Calculated properties

formula & space group & system & experimental value & theory & result \\
\hline
Ge2SiC & P-4m2 & neutral C-on-Si antisite, 32-atom cell & - & r2SCAN+D3(BJ) & density of states within about 0.4 eV of the Fermi level 0.050 states/eV per atom \\
Hf$_{2}$CN(10-10) & P-3m1 & 10.9 Å thick layer & - & DFT-LDA & surface energy 3.0 J/m² \\
Ge$_{3}$Si$_{2}$C$_{3}$ & P3m1 & neutral interstitial O atom, 32-atom host supercell & - & PBE+D3(BJ) & density of states within about 0.4 eV of the Fermi level 0.110 states/eV per atom \\
SiO$_{2}$ & I-4m2 & neutral vacant O site (site 3 of 3), 30-atom host supercell & undoped SiO2 (amorphous, fused silica): band gap 8.9 eV & RPBE & calculated widest gap near the Fermi level 4.885 eV; calculated gap between filled and empty levels 4.885 eV \\
Co$_{3}$NiSi$_{4}$ & R3 & - & - & GGA-PBE & lattice constant a 6.277 Å; lattice constant c 7.729 Å \\
Li$_{3}$InGa(11-20) & R3m & 4.6 Å thick layer & - & GGA-PBE & work function 3.5 eV \\
WMo$_{2}$Si$_{6}$(001) & C222 & 13.2 Å thick layer & - & GGA-PBE & work function 4.2 eV \\
ordered Hf$_{0.5}$Zr$_{0.5}$Se$_{2}$(100) & I-4m2 & 7.9 Å thick layer & - & MACE-MPA-0 (machine-learned potential) & surface energy 0.2 J/m² \\